Simulation summary

formula	symmetry	case	functional	remark	result
Sc4SnTe3	Pm-3m	-	WC	-	calculated band gap 0.00 eV
Ta2Re2S6TeSe	Cm	-	PBEsol	doubtful: it relaxed to a cell whose proportions differ from the given one's by over 8%	energy of formation -0.73 eV per atom
Rb2SrCdBi2	P-4m2	-	WC	-	volume 39.0 Å³ per atom
CISb	Pmmn	-	rev-vdW-DF2	-	hole mass (harmonic mean over directions) 1.012 m_e
Na2MgHgF6	R3	ordered, space group R3, 77% unlike pairs	vdW-DF	doubtful: it includes the strain energy of another functional's geometry	energy of formation -3.03 eV per atom
In5Ga3Te4Se4	P3m1	under an applied pressure of 6 GPa	B1WC	-	calculated band gap 0.83 eV
VFeAs2	Pmc2_1	up-down-up-down spin configuration	HSE06	-	calculated band gap 0.00 eV
HfZr2PdNi3Sb4	Pm	-	TPSS	-	density of states within about 0.4 eV of the Fermi level 0.489 states/eV per atom
ordered Si0.5Ge0.5	Cm	-	PBEsol	doubtful: the gap is so narrow that the bands may be inverted	mean electron mass 0.24 electron masses
MgK2SiTeSe3	Cm	lattice parameters set to MgTl2SiTeSe3 values	PBEsol	doubtful	hole mass (harmonic mean over directions) 0.740 m_e
CaB2GeO6	R-3	-	r2SCAN	-	volume 10.1 Å³ per atom
CoPt2PdGe4	Pm	-	rMS-RPBEl	-	density of states within about 0.2 eV of the Fermi level 0.315 states/eV per atom
Al2Hf2O7	C2/m	-	HSE06	-	density 6.358 g/cm³; mean distance to the nearest neighbour 1.802 Å; lattice constant a 7.511 Å; lattice constant b 7.295 Å; lattice constant c 5.239 Å; β of the conventional cell 107.9 °
AuS2Cl	C222_1	-0.5% [100] uniaxial strain	rev-vdW-DF2	doubtful	hole mass (harmonic mean over directions) 0.745 m_e
FeRh2Ga3	P4/mmm	-	HSE06	-	elastic constant C33 359.9 GPa; elastic constant C44 104.1 GPa; Poisson's ratio (Hill average) 0.285; longitudinal speed of sound in a polycrystal 5.897 km/s; transverse speed of sound in a polycrystal 3.232 km/s; elastic Debye temperature 458.3 K
BaCuSO	Pmmm	-1.5% [001] uniaxial strain	HSE03+SOC	-	calculated band gap 0.00 eV
Sc3Ga2N5	I-4m2	-1.2% biaxial strain in the (001) plane	HSE06	-	calculated band gap 3.11 eV
H5NCl2	Imm2	under +5.4% shear between [010] and [001]	DD-RSH-CAM	-	calculated band gap 9.14 eV
MgMnNi2N	P4/mmm	-	LDA	-	density of states within about 0.2 eV of the Fermi level 0.794 states/eV per atom; spin polarisation near the Fermi level -27.08 %; largest spin moment on one atom 1.222 μB
ordered Ga0.625Al0.375As	R3m	+1% [11-20] uniaxial strain	GFN1-xTB (tight binding)	-	energy relative to the unstrained cell 0.531 meV/atom; uniaxial stress, positive in tension 0.741 GPa
Ca2CoO3	Immm	lattice parameters set to Ca2MnO3 values	WC	-	net moment 0.00 μB per atom
C7H3F2N	P2_1/m	under an applied pressure of 6 GPa	optB88-vdW	-	mean electron mass 3.89 electron masses
Bi3NbO7	C222_1	+2.4% biaxial strain parallel to (010)	r2SCAN	-	longest distance from O to its first shell of neighbours 2.493 Å; strain normal to the (010) plane -2.086 %
AgTlS2	Amm2	-	r2SCAN	-	density of states within about 0.4 eV of the Fermi level 0.276 states/eV per atom
Ca2CrSbO6	C2/m	-	OFR2	doubtful: it includes the strain energy of another functional's geometry	energy of formation -2.38 eV per atom
ScAgCuAl	F-43m	-	PBEsol	-	calculated band gap 0.00 eV
HfV2N	P4/nmm	-	r2SCAN-L	-	volume 12.8 Å³ per atom
Cd5HgS5Te	P3m1	under an applied pressure of 8 GPa	r2SCAN	-	volume 24.2 Å³ per atom
Pb5S2Se2Te	C2/m	-	r2SCAN	doubtful	hole mass (harmonic mean over directions) 0.149 m_e
carbon disulphide (CS2)	Cmce	under an applied pressure of 3 GPa	r2SCAN+D3(BJ)	doubtful	mean electron mass 0.98 electron masses
Zr2Fe2Cu	C2/c	-	HSE06	-	volume 15.4 Å³ per atom
Ti4CdSiC2	P-6m2	-	PET-OMat-S (machine-learned potential)	-	energy of formation -0.70 eV per atom